Computed values

non-crystalline ZrF4, top Zr atom (originally bonded to 6 F) carrying 3 H (the surface has 3 F fewer), surface area of 1.39 nm² per cell by r²SCAN+rVV10 (remark: one site of one small amorphous model) -> atomic charge of Zr from Bader analysis 2.64 e, net Bader charge of all ligands -1.59 e, distance the Zr atom is displaced outwards -0.40 Å, shortest Zr–surface bond length 2.03 Å, number of surface bonds retained by the Zr atom 3